Computed values

We ran PBE+U on MgMnB₃O₇ [Cmme] and found that its enthalpy of formation is -2.61 eV per atom.

We ran DFT (LDA) on AlGaAs2 [P3m1] and found that its calculated band-gap energy is 0.74 eV.